HSE06+rVV10 on r2SCAN+rVV10 geometries run on Ni single atom on pristine 1H-phase MoSe2 monolayer, free-standing (remark: not checked against measurements) finished: penetration barrier through the sheet from the landing site = 1.38 eV
HSE06 on r2SCAN geometries run on a-InGaZnO (In:Ga:Zn = 1:2:1), Ga atom (bonded to 5 O; 3.03 Å from the defect) at interstitial H (charge +1; as a hydroxyl; nearest metals Ga at 2.5 Å, In at 2.7 Å, Zn at 2.7 Å, In at 2.9 Å and Ga at 2.9 Å) (remark: such values missed their lab check; a learned potential made the glass) finished: ⁷¹Ga quadrupole coupling constant (C_Q) = 13.5 MHz
transition-state theory with Eckart tunneling on r2SCAN-D4//ωB97X-D3(BJ) run on gas-phase reaction MoOCl4 + SiF(OH)(OSiH3)2 → MoO(OSiF(OSiH3)2)Cl3 + HCl, second reactant: a molecular model of a silanol beside a fluoride; surface modeled: silica (remark: not checked against measurements) finished: log10 of the high-pressure-limit rate constant (cm³ molecule⁻¹ s⁻¹) at 100 °C = -18.1, log10 of the high-pressure-limit rate constant (cm³ molecule⁻¹ s⁻¹) at 200 °C = -17.8, log10 of the high-pressure-limit rate constant (cm³ molecule⁻¹ s⁻¹) at 300 °C = -17.6, log10 of the high-pressure-limit rate constant (cm³ molecule⁻¹ s⁻¹) at 400 °C = -17.5
B2GP-PLYP-D3(BJ)//ωB97X-D3(BJ) run on dissociative ionization of gaseous IrH(PF3) to IrH⁺ + PF3 + 2e⁻ by electron impact (remark: not checked against measurements; includes a large, rough spin-orbit shift) finished: thermodynamic threshold energy at 0 K = 11.37 eV
r2SCAN+rVV10//rev-vdW-DF2 run on reaction Co(acac)2(g) + Si2H6(g) → CoSi2(s) + CH3CHCHC(CH3)O(g) + CH3CCH(g) + HCHO(g) + CO(g) + 2 H2(g) + H2O(g), acac: acetylacetonate (remark: this method missed its lab check, putting depositions too far uphill) finished: ΔE_rxn (electronic) = 2.95 eV, ΔG at 200 °C with each gas at 1 bar = -0.81 eV, ΔG at 300 °C with each gas at 1 bar = -1.54 eV, ΔG at 400 °C with each gas at 1 bar = -2.26 eV
RPBE//rev-vdW-DF2 run on Ru(0001) slab with a CH2CHCHCH2 adsorbate layer, 1.02 nm² cell finished: average E_ads at 1.0 adsorbates/nm², negative for exothermic adsorption = -1.01 eV, average E_ads at 2.0 adsorbates/nm², negative for exothermic adsorption = -0.85 eV, average E_ads at 2.9 adsorbates/nm², negative for exothermic adsorption = -0.73 eV, average E_ads at 3.9 adsorbates/nm², negative for exothermic adsorption = -0.12 eV
transition-state theory on optB88-vdW//r2SCAN+rVV10 run on amorphous Si3N4 with 4.3 NH2 and 4.3 NH per nm², MoO2Cl2 adsorbed on a full inhibitor layer of acetylacetone (enol) (bound by Hacac + NH2* → C5H7O2* + NH3; 3.4 per nm²), 1.16 nm² cell (remark: not checked against measurements; one patch of a glass that a learned potential made; the slab has a lower form; with estimated vibrations) finished: Arrhenius E_des for intact molecular desorption at 400 °C = 0.86 eV, log10 of the rate coefficient for molecular desorption in s⁻¹ at 250 °C = 9.0, log10 of the rate coefficient for molecular desorption in s⁻¹ at 400 °C = 10.9, log10 of the rate coefficient for molecular desorption in s⁻¹ at 550 °C = 12.0
ωB97M-V without VV10//ωB97X-D3(BJ) run on gaseous AlH3(OH2), name: aquatrihydridoaluminium finished: electric dipole moment = 4.56 D
PBEsol with spin–orbit coupling + Landauer transport run on hcp Os twin boundary with twin plane (21-33) (remark: the same calculation in r2SCAN missed its lab check) finished: ASR (area-specific resistance) = 0.931 fΩ m², average electron reflection coefficient = 55.1 %, ballistic Landauer conductance per unit area = 0.5913 ×10¹⁵ S/m²
HSE06 run on diamond cubic elemental silicon, aluminum–vacancy pair (VSi–AlSi), charge 0, spin 1/2, about C2h symmetry, nucleus: Si with 4 Si at 2.34 to 2.36 Å, 2.36 Å from the atom with the most spin, mean of 4 alike (remark: sensitive to the k-mesh; the isotropic part lacks core polarization) finished: eigenvalue of A(²⁹Si) closest to zero = -0.30 MHz, intermediate-magnitude principal value of the ²⁹Si hyperfine tensor = 0.54 MHz, ²⁹Si principal hyperfine coupling constant of largest magnitude = -6.82 MHz
optB88-vdW//rev-vdW-DF2 run on scission of SiClCH2CHCH2* into SiCH2CHCH2* and Cl* on the (011) face of IrSi terminated by Si (axes b < a < c) (remark: the same calculation in rev-vdW-DF2 missed its lab check; the saddle has no imaginary mode on a rigid slab) finished: transition-state energy relative to the adsorbed reactant = 0.45 eV
PW6B95-D3(BJ)//ωB97X-D3(BJ) run on reaction intermediate of Al(CH3)3 + BH3 → AlH(CH3)2 + BH2CH3 (ligand exchange, gas phase), singlet, with both the old and the new bonds (remark: not checked against measurements) finished: ΔH_298 with respect to the isolated reactants = -143.8 kJ mol⁻¹